Calculated properties

| compound | case | functional | remark | incorporation energy relative to the isolated gas species (negative if bound) [eV] |
|---|---|---|---|---|
| a-LaAlO$_3$ | one Ne atom, deepest energy well in a single cell, centered 2.54 Å from the closest atom of the undisturbed matrix, with a closest contact of 2.65 Å between Ne and O | r2SCAN on r2SCAN+rVV10 geometries | not checked against measurements; a learned potential made the glass | 0.25 |